diamond cubic Si, substitutional C dopant adjacent to the vacancy, charge -1, spin 1/2, about Cs symmetry, nucleus: Si with 4 Si at 2.36 Å, 3.8 Å from the atom with the most spin by HSE06 (remark: the isotropic part lacks core polarization) -> eigenvalue of A(²⁹Si) closest to zero -22.3 MHz, intermediate-magnitude principal value of the ²⁹Si hyperfine tensor -23.4 MHz, silicon-29 hyperfine interaction along the principal axis of strongest coupling -37.1 MHz
4H-SiC, substitutional Mn impurity at the Si site, 4H polytype, charge -1, spin 2, on the quasi-cubic site of Si, about Cs symmetry, nucleus: Si with 4 C at 1.83 to 1.90 Å, 3.09 Å from the atom with the most spin, mean of 2 alike, the lower in isotropic coupling's size of 2 such by HSE06 (remark: the isotropic part lacks core polarization) -> eigenvalue of A(²⁹Si) closest to zero -5.09 MHz, intermediate-magnitude principal value of the ²⁹Si hyperfine tensor -5.44 MHz, silicon-29 hyperfine interaction along the principal axis of strongest coupling -6.96 MHz